{"compound": "reaction MoO2(acac)2* → MoO(acac)2* + O* on Mo(110) precovered with 4.6 NH per nm²", "system": "1.75 nm² cell, acac: acetylacetonate", "method": "rev-vdW-DF2", "remark": "this method missed its lab check on clean surfaces' barriers; the barrier may be too high, as the path starts above the reactants' lowest state; the layer rearranges into a higher form than its reference, and a lower one may exist; it binds differently on the clean surface", "transition-state energy relative to that on the clean surface, both referenced to the gas phase [eV]": 0.89}